Computed values

compound; space group; case; method; remark; result
monoclinic Ni3Co3La3As5P; P2; far pair; PBEsol; doubtful: the reference from which the result counts may be unsound; interaction energy of the pair (negative for attraction) 0.143 eV
monoclinic ordered Mg0.8Cd0.2Te; Cm; neutral V_Mg (site 3 of 4), 30-atom cell; LAK; -; "net spin moment of the cell 2 μB; largest spin moment on one atom 0.283 μB"
orthorhombic ordered GeS0.5Te0.5; Pmc21; Al_Ge (next to 1 S), 1 in 16; LDA; doubtful: it includes the strain energy of another functional's geometry; substitution energy -0.32 eV
TaMoN; P4/nmm; Ca substituting for Ta, 1 in 8; optB88-vdW; -; density of states within about 0.4 eV of the Fermi level 0.292 states/eV per atom